Calculated properties

Within r²SCAN, Nb6SiB (space group Amm2) is found to have a crystal density of 7.69 g/cc, a ΔE vs. competing phases of 136 meV per atom, an E_coh of 6.53 eV per atom and a N(E_F) of 0.65 per eV per atom.
Within r²SCAN, PbSnO3 (lead metastannate) (space group P-31c) is found to have a crystal density of 7.12 g/cc, a ΔE vs. competing phases of 20 meV per atom and an E_coh of 4.54 eV per atom. In experiments on PbSnO3 (phase not stated), the density is 8.1 g/cm³.
Within r²SCAN, LiSrBi (space group P63/mmc) is found to have a crystal density of 5.67 g/cc, a ΔE vs. competing phases of 9 meV per atom and an E_coh of 2.88 eV per atom.
Within GGA-PBE, LiCr2F6 (space group P-31c) is found to have a crystal density of 3.68 g/cc, a ΔE vs. competing phases of 47 meV per atom, an E_coh of 4.45 eV per atom and a N(E_F) of 0.31 per eV per atom.
Within GGA-PBE, AcMgTl (space group P63mc) is found to have a crystal density of 7.96 g/cc, a ΔE vs. competing phases of 28 meV per atom, an E_coh of 2.71 eV per atom and a N(E_F) of 0.17 per eV per atom.
Within r²SCAN, Sc2RhAl3 (space group P63/mmc) is found to have a crystal density of 4.43 g/cc, a ΔE vs. competing phases of 20 meV per atom, an E_coh of 4.84 eV per atom and a N(E_F) of 0.66 per eV per atom.
Within r²SCAN, Ni3SnSi2 (space group Cmc21) is found to have a crystal density of 7.05 g/cc, a ΔE vs. competing phases of 67 meV per atom, an E_coh of 4.78 eV per atom and a N(E_F) of 0.28 per eV per atom.
Within r²SCAN+rVV10, 3R-AgScO2 is found to have a crystal density of 5.63 g/cc, a ΔE vs. competing phases of -24 meV per atom and an E_coh of 5.80 eV per atom.
Within r²SCAN, Mn5Fe4Al3 (space group C2/m) is found to have a crystal density of 5.95 g/cc, an E_coh of 3.91 eV per atom and a N(E_F) of 0.41 per eV per atom.
Within r²SCAN, YGa2 (space group Fd-3m) is found to have a crystal density of 6.53 g/cc, a ΔE vs. competing phases of 146 meV per atom, an E_coh of 3.89 eV per atom and a N(E_F) of 0.35 per eV per atom.
Within r²SCAN, Li5NiSb2 (space group P-6m2) is found to have a crystal density of 3.87 g/cc, a ΔE vs. competing phases of 93 meV per atom, an E_coh of 2.75 eV per atom and a N(E_F) of 0.35 per eV per atom.
Within r²SCAN, BaSr2W2O9 (space group R-3m) is found to have a crystal density of 7.38 g/cc and an E_coh of 6.26 eV per atom.
CsAg3O2 (space group P-3m1) was studied in r²SCAN, where its crystal density equals 5.34 g/cc, its ΔE vs. competing phases equals 54 meV per atom and its E_coh equals 2.96 eV per atom.
CaRh2O4 (space group Pnma) was studied in r²SCAN, where its crystal density equals 6.79 g/cc, its ΔE vs. competing phases equals -45 meV per atom and its E_coh equals 5.14 eV per atom.
BaIn2 (space group Imma) was studied in r²SCAN, where its crystal density equals 6.23 g/cc, its ΔE vs. competing phases equals -74 meV per atom, its E_coh equals 2.93 eV per atom and its N(E_F) equals 0.19 per eV per atom.
Within r²SCAN, AgF3 (silver(III) fluoride) (space group C2221) is found to have a crystal density of 4.88 g/cc, a ΔE vs. competing phases of 28 meV per atom and an E_coh of 2.51 eV per atom.
Zn2AsI (space group I-42d) was studied in r²SCAN+rVV10, where its crystal density equals 5.16 g/cc, its ΔE vs. competing phases equals 3 meV per atom and its E_coh equals 2.35 eV per atom.
Within r²SCAN+U, YBiMn2O6 (space group R3) is found to have a crystal density of 7.00 g/cc and a ΔE vs. competing phases of 59 meV per atom.
Within r²SCAN+U, Mn2Si2O7 (space group Cm) is found to have a crystal density of 3.79 g/cc.
Within r²SCAN+U, FeB2O4 (space group C2) is found to have a crystal density of 3.93 g/cc and a ΔE vs. competing phases of 46 meV per atom.
Within r²SCAN, Cu2MgO4 (space group C2/m) is found to have a crystal density of 5.07 g/cc, a ΔE vs. competing phases of 60 meV per atom and an E_coh of 4.22 eV per atom.
Within GGA-PBE, Ag3F13 (space group P-1) is found to have a crystal density of 3.38 g/cc, a ΔE vs. competing phases of 58 meV per atom and an E_coh of 2.13 eV per atom.
CaThF6 (space group Cmmm) was studied in GGA-PBEsol, where its crystal density equals 6.39 g/cc.
Within r²SCAN+U, ScCrF6 (space group R-3) is found to have a crystal density of 3.26 g/cc and a ΔE vs. competing phases of -3 meV per atom.